Compound; Symmetry; System; Method; Remark; Result
CoIrSi2V2; P-4m2; uniaxial strain ∥ [110]: +2%; r2SCAN; -; "energy relative to the unstrained structure 3.613 meV atom⁻¹; applied uniaxial stress (σ > 0 for tension) 4.068 GPa"
W4Ag; I4/m; -; PBEsol; -; calculated energy band gap 0.00 eV
orthorhombic AgCNS; Pnnm; +2% [001] uniaxial strain, lateral dimensions fixed; r2SCAN; -; "average nearest-neighbor distance 1.543 Å; shortest C–neighbor distance in the first coordination shell 1.172 Å; maximum distance from C to its first-shell neighbors 1.172 Å"
Al2CuNiRu2; P4mm; uniaxial strain ∥ [100]: +1%; r2SCAN; -; average volume per atom 12.6 Å3/atom
CoFe5GeMn; Pm; -; HSE06; -; calculated energy band gap 0.00 eV
Ba2CoO6Os; Fm-3m; -; PBEsol; not the ground state; magnetization M 0.40 μB per atom
CoGeZr2; P2_1/m; biaxially strained by +1% in the (010) plane; r2SCAN; -; average volume per atom 17.9 Å3/atom
Ge3Ir6SiW2; I4mm; -; r2SCAN; -; density of electronic states g(E) within roughly 0.4 eV on either side of the Fermi level 0.476 states/eV per atom
SSe6TeW4; P1; -; rVV10; -; heat of formation -0.36 eV atom⁻¹
Ag4Sc5Zn; P4/mmm; uniaxial strain ∥ [110]: -1.5%; r2SCAN; -; avg. transverse strain εT 0.490 %
Ba2O9PbZr3; C2; (100) in-plane biaxial strain of +3.6%, no out-of-plane cell relaxation; r2SCAN; doubtful; mh* (harmonic average over directions) 1.287 m0
C10H4F2O2S; Pnma; -; TASK; doubtful: the result may have an error that comes from the set-up or the analysis; average electron effective mass 5.49 m0
Cu3Ni4; I4/mmm; biaxially strained by +1.5% in the (001) plane; PBEsol; -; "density of electronic states g(E) within roughly 0.2 eV on either side of the Fermi level 1.231 states/eV per atom; near-EF spin polarization -65.11 %; maximum atom-resolved spin moment 0.455 Bohr magnetons; energy relative to the unstrained structure 3.038 meV atom⁻¹; average in-plane stress (σxx + σyy)/2 (tensile > 0) 2.815 GPa"
Mo4Ti3; I4/mmm; -; optPBE-vdW; -; density of electronic states g(E) within roughly 0.2 eV on either side of the Fermi level 1.114 states/eV per atom
Ga2Np; Fd-3m; -; MACE-MPA-0 (machine-learned potential); -; "longitudinal wave speed cL in a polycrystal 3.579 km s⁻¹; S-wave velocity of the polycrystalline material 1.794 km s⁻¹; θD^el 223.7 K"
AsIn6P3Sb2; P3m1; +2% [0001] uniaxial strain, lateral dimensions fixed; PET-OMat-S (machine-learned potential); -; "energy relative to the unstrained structure 3.145 meV atom⁻¹; applied uniaxial stress (σ > 0 for tension) 1.690 GPa"
BiP3Si2Zn2; C2; -; HSE06; -; mean distance between the bismuth site and the 4 closest atoms 2.627 Å
BiBr6InLi2; R-3; -; PBEsol; -; bulk modulus 15 GPa
Al6LuY2Zn6; Fmmm; -; HISS; -; calculated energy band gap 0.00 eV
HI2Lu; P6_3/mmc; lattice fixed to that of LaHI2; r2SCAN+D3(BJ); -; average electron effective mass 0.75 m0
Al2Co; Fm-3m; -; r2SCAN; -; bulk modulus 127 GPa
O10P2Sr2U; C2/m; -; r2SCAN; -; "density ρ 4.997 g cm⁻³; average nearest-neighbor distance 1.715 Å; lattice parameter along the a axis 12.17 Å; length of lattice vector b 5.435 Å; unit-cell parameter c 6.622 Å; β (conventional cell) 105.6 deg"
CN3Si4; Cmmm; -; WC; -; calculated energy band gap 0.00 eV
Cs2F6KRh; Fm-3m; -; optB88-vdW; -; average electron effective mass 2.21 m0
Ge2Sb2Se5; Cm; -; r2SCAN; -; "lattice parameter along the a axis 12.74 Å; length of lattice vector b 5.707 Å; unit-cell parameter c 8.977 Å; density ρ 5.419 g cm⁻³; average nearest-neighbor distance 2.621 Å; β (conventional cell) 132.6 deg"
CoCrO6Pr2; R-3; -; SevenNet-l3i5 (machine-learned potential); -; average volume per atom 12.0 Å3/atom
CdS4SiTl2; I-42m; -; PBEsol; -; average volume per atom 23.6 Å3/atom
Cd4GeSiO8; P2/m; on the lattice of Cd4SnSiO8; mBJ; doubtful; mh* (harmonic average over directions) 6.401 m0
Mg6Sc5Zr3; Amm2; Amm2 ordered phase, 50% dissimilar pairs; PBEsol; -; average volume per atom 22.6 Å3/atom
CdMgPb2Se6Sn2; C2; -; HSE06; -; calculated Eg (direct) 0.918 eV
Au3Ti2; Cmcm; -; PET-OMat-S (machine-learned potential); -; lowest zone-center optical phonon frequency (negative if imaginary) 53.77 1/cm
AlGaIn2Sb4; Amm2; biaxially strained by +0.5% in the (001) plane; MACE-MPA-0 (machine-learned potential); -; lowest zone-center optical phonon frequency (negative if imaginary) 35.83 1/cm